We ran r2SCAN on an O atom (bonded to 1 In, 1 Ga and 1 Zn; 3.55 Å from the defect) at an O vacancy (charge 0; the missing O was bonded to 1 In, 1 Ga and 2 Zn; nearest metals In at 1.5 Å, Ga at 1.8 Å, Zn at 2.2 Å, Zn at 2.7 Å and Ga at 3.5 Å) in amorphous phase of InGaZnO4 (3 K/ps quench) (remark: such values missed their lab check; a learned potential made the glass; includes a lasting rearrangement of the glass) and found that its quadrupole coupling C_Q of ¹⁷O is 4.24 MHz and its field-gradient asymmetry η is 0.77.